Within LAK on r²SCAN geometries, a Zn atom (bonded to 4 O; 2.70 Å from the defect) at interstitial H (charge -1; as H on metal; nearest metals Zn at 1.7 Å, In at 1.9 Å, Zn at 2.7 Å, In at 2.9 Å and Ga at 3.3 Å) in amorphous InGaZnO4 (a-InGaZnO4) (remark: such values missed their lab check; a learned potential made the glass; usually not the lowest form at this charge; includes a lasting rearrangement of the glass) is found to have a ⁶⁷Zn NQCC (C_Q) of -15.4 MHz.